hybrid DFT (HSE06) run on O vacancy near the interface of SiO₂ on the polar faces of Al₀.₂₅Ga₀.₇₅N, 1.4 Å inside a-SiO₂, from interface 1, the metal face (0001) of Al₀.₂₅Ga₀.₇₅N against SiO₂, site with 1 Ga + 2 Si neighbours (remark: one site in one model; the carrier is trapped on other atoms nearby) finished: integrated spin density in charge state +1 = 1 μB, shortest Si–Ga separation across the vacancy, charge state +1 = 4.03 Å, largest atomic Hirshfeld spin population, on Ga, charge state +1 = 0.55 μB
hybrid DFT (HSE06) run on Si(001)/Si₄O₅N₂ system, Si dangling bond (backed by three Si, a centre of the Pb family) with added NH2 near the interface, 0.9 Å on the silicon side of interface no. 1 (remark: one site in one model) finished: integrated spin density in charge state 0 = 0.00 μB
hybrid DFT (HSE06) run on a C vacancy near the interface of SiO2 on 4H-SiC(1-100), 5.6 Å into the 4H-SiC from interface 1, at a site bonded to 4 Si (remark: one site in one model) finished: integrated spin density in charge state -2 = 0.00 μB, shortest distance between Si atoms on opposite sides of the vacancy, charge state -2 = 2.41 Å
hybrid DFT (HSE06) run on O vacancy complexed with 2 F near the Al₂O₃/As-terminated In₀.₅Ga₀.₅As(001) heterointerface, depth 1.0 Å into a-Al₂O₃ above interface 1, the upper In₀.₅Ga₀.₅As(001) face with As termination (remark: one site in one model) finished: integrated spin density in charge state 0 = 0.00 μB
hybrid DFT (HSE06) run on O interstitial near the HfO₂/GaN(0001) interface, 0.5 Å into the GaN from interface 1, the Ga face, (0001), of GaN against HfO2, bonded to 4 Ga at charge +1, bonded to 1 Ga + 1 Hf + 1 N at charge 0 (remark: one site in one model; the defect moves or rebonds away from this site; its depth differs with its charge) finished: integrated spin density in charge state +1 = 1 μB, d_min of the O atom (bond to Ga, q = +1) = 1.977 Å, atomic charge of O in the intrinsic atomic orbital basis, charge state +1 = -0.71 e, largest atomic Hirshfeld spin population, on N, charge state +1 = 0.61 μB
hybrid DFT (HSE06) run on Si vacancy with added 2 H near the interface of HfO2/SiO2 on Si(001), at a depth of 3.0 Å in Si, measured from interface 1 between its upper (001) face and SiO₂ (remark: one site in one model) finished: integrated spin density in charge state 0 = 0.00 μB
hybrid DFT (HSE06) run on Ga dangling bond (backed by three N) with Zn in place of the Ga near the interface of Al2O3 on Al0.25Ga0.75N(0001), depth 0.8 Å in the Al₀.₂₅Ga₀.₇₅N, Ga-polar (0001) face against Al₂O₃, interface 1 (remark: one site in one model) finished: integrated spin density in charge state 0 = 0.00 μB, d_min of the Zn atom (bond to N, q = 0) = 1.960 Å, atomic charge of Zn in the intrinsic atomic orbital basis, charge state 0 = 1.45 e
hybrid DFT (HSE06) run on H_i point defect near the interface of a-HfO₂ on a-In₂O₃, 3.4 Å inside a-HfO₂ from interface 1, coordinated by 1 O (q = +1) or 2 Hf (q = -1) (remark: one site in one model; its depth differs with its charge) finished: integrated spin density in charge state -1 = 0.00 μB, d_min of the H atom (bond to Hf, q = -1) = 1.930 Å, atomic charge of H in the intrinsic atomic orbital basis, charge state -1 = -0.31 e